DFT results

formula & space group & functional & B$_0$ [GPa] \\
\hline
monoclinic PbAtI & Cm & r²SCAN+rVV10 & 15 \\
orthorhombic Pt$_2$Al & Pnma & PET-OMat-S (machine-learned potential) & 200 \\